Compound & Space group & Theory & Least direct gap in r2SCAN, from whose bands the model starts [eV] \\
\hline
Mg$_{2}$N$_{2}$Sr & P$\bar{3}$m1 & DFT (r2SCAN) & 2.47 \\